Computed values

1. BaSr2Mg3 (P4/mmm): r2SCAN bulk elastic modulus 19 GPa
2. Ag4AlAu7 (P-3m1): r2SCAN imaginary part of the dielectric constant due to interband transitions at 0.5 eV 100, imaginary part of the dielectric constant due to interband transitions at 0.75 eV 41, imaginary part of the dielectric constant due to interband transitions at 1 eV 25, imaginary part of the dielectric constant due to interband transitions at 1.25 eV 16, imaginary part of the dielectric constant due to interband transitions at 1.5 eV 11, imaginary part of the dielectric constant due to interband transitions at 2 eV 4.8
3. MnO8P2Rb (P-1): r2SCAN+U electron density-of-states effective mass 2.4 mₑ, 300 K effective density of conduction-band states N_C 9.2e+19 cm⁻³, energy difference from the first conduction band to the next with the same spin 1.78 eV, spin splitting between the conduction band edges 2.66 eV, hole effective mass m_h* 3.3 mₑ, hole density-of-states effective mass 4.6 mₑ
4. PdRh2Sc4 (R-3m): r2SCAN worst-axis ρ_0λ 15.1 ×10⁻¹⁶ Ω m²
5. Bi2MgP2Pt7 (I4/mmm): r2SCAN imaginary part of the dielectric constant due to interband transitions at 3 eV 13, imaginary part of the dielectric constant due to interband transitions at 5 eV 6.1
6. ScAgAuGa (F-43m): r2SCAN (remark: metallic, and in good metals electrons carry most of the heat) Pugh's ratio B/G 6.21, longitudinal sound velocity 3.72 km/s, transverse sound velocity 1.35 km/s, mean sound speed 1.54 km/s, Debye temp. 176 K, κ_min 0.53 W/(m·K)
7. Sc2MoC2 (C2/c): r2SCAN lightness in the CIE L*a*b* color space 65, redness (a*) 6, CIELAB b* -4, chroma C* 7
8. TiTaSb (I4/mmm): r2SCAN N_3d(E_F) of Ti in states/(eV·Ti atom) 1.00, N_5d(E_F) of Ta in states/(eV·Ta atom) 0.42, N_5s(E_F) of Sb in states/(eV·Sb atom) 0.008, N_5p(E_F) of Sb in states/(eV·Sb atom) 0.094